crystal	case	method	remark	result
reaction MoH2(Cp)* → MoH2* + (Cp)* on Mo(321)	-	r²SCAN+rVV10//rev-vdW-DF2	the same calculation in rev-vdW-DF2 missed its lab check; the barrier may be far too high, as the path may not begin at the reactant's lowest pose; DFT didn't follow the whole path	E_TS − E_IS, with the adsorbed reactant as initial state 1.48 eV
reaction RuO(cod)* → Ru(cod)* + O* on Ru(0001)	cod: 1,5-cyclooctadiene	rev-vdW-DF2	this method missed its lab check	E_TS − E_IS, with the adsorbed reactant as initial state 0.27 eV
elementary step cyclo[C(CHC)CHCHCHCH]* → cyclo[C(CHC)CCHCHCH]* + H* on the Ir(111) surface	-	RPBE//rev-vdW-DF2	-	E_TS − E_IS, with the adsorbed reactant as initial state 1.19 eV
the reaction SiH3Cl* → SiH2Cl* + H* on Ni-terminated δ-Ni2Si(100) (axes b < a < c)	-	optB88-vdW//rev-vdW-DF2	the same calculation in rev-vdW-DF2 missed its lab check; it probably has a faster way to split	E_TS − E_IS, with the adsorbed reactant as initial state 0.05 eV; TS energy vs. gas-phase reactant -1.65 eV
dissociation of adsorbed CH2CHCHCH into adsorbed CH2CHCHC and H on Rh(111)	-	optB88-vdW//rev-vdW-DF2	the same calculation in rev-vdW-DF2 missed its lab check	E_TS − E_IS, with the adsorbed reactant as initial state 0.47 eV
MoO(OH)Br2(ads) → MoOBr2(ads) + OH(ads) on Si-terminated t-MoSi2(112)	-	rev-vdW-DF2	this method missed its lab check; the surface itself rearranges	E_TS − E_IS, with the adsorbed reactant as initial state 0.14 eV